Formula	Space group	Theory	Result
RbK2PdF5	P4/mbm	DFT (r2SCAN)	hole eff. mass (ab plane) 24 m0; c-axis hole effective mass 33 m0
Hf3Rh	P4/mmm	DFT (r2SCAN)	absorption cross section per unit volume of a small sphere in water from 400 to 700 nm 17 μm²/μm³; absorption cross section per unit volume of a small sphere in water from 700 to 1350 nm 5.5 μm²/μm³